Calculations on NbRhCoO6 [P4_2nm] with r²SCAN+U yield an average Co Bader charge of 1.59 e, an average Rh Bader charge of 1.67 e, an average Nb Bader charge of 2.87 e and an average O Bader charge of -1.02 e. With r2SCAN meta-GGA, we obtain for MgCu4Sn-type Ni4MgPr an average Pr Bader charge of 1.22 e, an average Mg Bader charge of 1.52 e and an average Ni Bader charge of -0.68 e. Calculations on CoCuLaBaO5 [P4mm] with r²SCAN+U yield an average Ba Bader charge of 1.59 e, an average La Bader charge of 2.13 e, an average Cu Bader charge of 1.10 e, an average Co Bader charge of 1.57 e and an average O Bader charge of -1.28 e. With r²SCAN+rVV10, we obtain for AgTl2CsI4 [Cmcm] an average Cs Bader charge of 0.83 e, an average Tl Bader charge of 0.59 e, an average Ag Bader charge of 0.32 e and an average I Bader charge of -0.58 e. Calculations on Sc2Pt2O7 [Fd-3m] with r2SCAN meta-GGA yield an average Pt Bader charge of 1.64 e, an average Sc Bader charge of 2.15 e and an average O Bader charge of -1.08 e. With r2SCAN meta-GGA, we obtain for Ga7In2 [P-31m] an average In Bader charge of 0.19 e and an average Ga Bader charge of -0.06 e. With r2SCAN meta-GGA, we obtain for Sc8RhAg2 [C2/m] an average Sc Bader charge of 1.23 e, an average Rh Bader charge of -3.82 e and an average Ag Bader charge of -3.02 e. With r²SCAN+U, we obtain for ScCuKF6 [C2] an average K Bader charge of 0.92 e, an average Cu Bader charge of 1.44 e, an average Sc Bader charge of 2.24 e and an average F Bader charge of -0.77 e. With r2SCAN meta-GGA, we obtain for Ga3CuSc3Ge2 [P-62m] an average Sc Bader charge of 1.50 e, an average Cu Bader charge of -0.74 e, an average Ga Bader charge of -0.27 e and an average Ge Bader charge of -1.48 e. With r2SCAN meta-GGA, we obtain for In2AuPd2 [Cmc2_1] an average Pd Bader charge of -0.42 e, an average Au Bader charge of -0.63 e and an average In Bader charge of 0.74 e. With r2SCAN meta-GGA, we obtain for Y8AgIn3 [P63mc] an average Y Bader charge of 1.27 e, an average Ag Bader charge of -2.75 e and an average In Bader charge of -2.46 e. Calculations on Np2MnN3 [Immm] with r2SCAN meta-GGA yield an average Mn Bader charge of 0.98 e, an average Np Bader charge of 1.93 e and an average N Bader charge of -1.61 e. With r²SCAN+U, we obtain for FeCu3Rb2F12 [P1] an average Rb Bader charge of 0.94 e, an average Cu Bader charge of 1.58 e, an average Fe Bader charge of 2.15 e and an average F Bader charge of -0.73 e. Calculations on Y3TlK4O8 [R-3m] with r2SCAN meta-GGA yield an average K Bader charge of 0.81 e, an average Tl Bader charge of 1.45 e, an average Y Bader charge of 2.18 e and an average O Bader charge of -1.40 e. Calculations on Zn2CuPd [Pmmn] with r2SCAN meta-GGA yield an average Pd Bader charge of -0.62 e, an average Cu Bader charge of -0.01 e and an average Zn Bader charge of 0.32 e. Calculations on RuCoZr2 [P4/mmm] with r2SCAN meta-GGA yield an average Zr Bader charge of 1.45 e, an average Co Bader charge of -1.11 e and an average Ru Bader charge of -1.79 e.